Calculations on rhombohedral cadmium hafnate in R3c with PBEsol yield a lattice constant a of 5.524 Å, a lattice constant c of 14.38 Å, a density of 8.888 g/cm³, a mean distance to the nearest neighbour of 2.083 Å and a shortest distance between two atoms of 2.050 Å. With PBE, we obtain for a C-for-N substitution (next to 3 Si) in rhombohedral ordered Ge1.5Si1.5N4 in R3 (1 in every 16 substituted) a lattice constant a of 9.527 Å, a lattice constant c of 5.758 Å, a mean distance from the doped site to its 3 nearest neighbours of 1.878 Å and a change in volume per atom of 1.185 %.